Computed values

Q: What does HSE06 give for rocksalt zinc monoxide ([001] axis strained by +1.5%, remaining dimensions unchanged)?
A: The calculated E_gap is 2.4 eV.
Experiment gives unstrained ZnO (phase not stated) a band gap of 3.2 eV (probably optical gap).

Task: estimate the BEEF-vdW result for AgAuN4Te2 [No. 2].
Answer: mean atomic volume 30 Å³ per atom

Task: estimate the rVV10 result for GaSnSe3 [No. 162] (biaxial ε_∥ = +0.75%, (0001) plane).
Answer: mean atomic volume 27 Å³ per atom

Task: estimate the TASK result for CsRb4I5 [No. 71].
Answer: m_e* 0.39 m₀